Task: estimate the r2SCAN+rVV10 result for Zr3Te4S2 (P3m1).
Answer: phonon mean free path at 50% cumulative lattice thermal conductivity at room temperature (BTE, r2SCAN) 44.1 nm and four-phonon contribution to the total scattering rate of heat-carrying phonons at room temperature (BTE, r2SCAN) 5.0 %

Task: estimate the r2SCAN+DMFT at 600 K with J = 1.15 eV and a fixed double counting, paramagnetic, with an assumed rate for phonons result for IrMnZr (Imma) (j: 1.15, double counting: fixed, bands: r2scan, kelvin: 600).
Answer: DMFT-calculated dc resistivity in the PM phase at 600 K 124 μΩ cm and paramagnetic DMFT Seebeck coefficient at 600 K 2 μV K⁻¹

Q: What does linear response in PBEsol give for Lu5SbTe5 (C2/m)?
A: The λ is 0.27.

Q: What does r2SCAN give for MnMoTa4 (P4/mmm)?
A: The magnetic moment is 0.00 μ_B/atom.